- GaAuNiSr in R3m, No. 160: AM05 DOS within ~0.2 eV of E<sub>F</sub> 0.517 states/eV per atom, average v<sub>F</sub> 6.095 10⁵ m/s
- Hf2WB2 in P4/mbm, on the lattice of Ta2WB2: HISS+SOC DOS within ~0.2 eV of E<sub>F</sub> 0.327 states/eV per atom
- Nb<sub>2</sub>HfN in P4/nmm, No. 129, (001) in-plane biaxial strain of +2%: GGA-PBEsol (remark: doubtful: the average over energy may be far from the value at the Fermi level itself, and can even change the other way) DOS within ~0.2 eV of E<sub>F</sub> 0.690 states/eV per atom
- Ru<sub>2</sub>TbB<sub>2</sub> in I4/mmm, No. 139, uniaxial strain ε = -1% along [110]: r²SCAN DOS within ~0.2 eV of E<sub>F</sub> 1.240 states/eV per atom, spin polarisation near the Fermi level -62.99 %, maximum local spin moment 5.992 μB
- LaRuP in P4/nmm: HISS DOS within ~0.2 eV of E<sub>F</sub> 0.239 states/eV per atom
- hexagonal vanadium disilicide, shear strain of +0.75% between the [11-20] and [1-100] directions: DFT-LDA DOS within ~0.2 eV of E<sub>F</sub> 0.585 states/eV per atom, E<sub>strained</sub> − E<sub>unstrained</sub> 0.364 meV per atom, shear stress 1.272 GPa
- Ta<sub>2</sub>SiGe in P2/m, No. 10: GGA-PBEsol DOS within ~0.2 eV of E<sub>F</sub> 0.415 states/eV per atom, average v<sub>F</sub> 7.546 10⁵ m/s, arithmetic mean of the Voigt and Reuss shear moduli 80.82 GPa, aggregate Young's modulus Y (VRH) 211.4 GPa, polycrystalline Poisson's ratio ν (Hill average) 0.308, longitudinal wave speed c<sub>L</sub> in a polycrystal 4.914 km/s
- Ni<sub>5</sub>GeAl in P4/mmm, No. 123: r2SCAN+rVV10 DOS within ~0.2 eV of E<sub>F</sub> 0.925 states/eV per atom
- Sc<sub>2</sub>O in P6<sub>3</sub>mc, No. 186: DFT-LDA DOS within ~0.2 eV of E<sub>F</sub> 0.833 states/eV per atom
- SrAgIn in Imm2, -2.25% biaxial strain in the (001) plane, other dimensions held: r²SCAN DOS within ~0.2 eV of E<sub>F</sub> 0.538 states/eV per atom, E<sub>strained</sub> − E<sub>unstrained</sub> 9.282 meV per atom, average in-plane stress (tensile positive) -2.515 GPa
- CuPdScGe<sub>2</sub> in I-4m2, No. 119: WC DOS within ~0.2 eV of E<sub>F</sub> 0.360 states/eV per atom
- Mn<sub>2</sub>Ni<sub>3</sub>Co in P2/m, No. 10, in the unit cell of CoNi<sub>3</sub>Al<sub>2</sub>: HSE DOS within ~0.2 eV of E<sub>F</sub> 0.120 states/eV per atom, spin polarisation near the Fermi level 75.80 %, maximum local spin moment 3.975 μB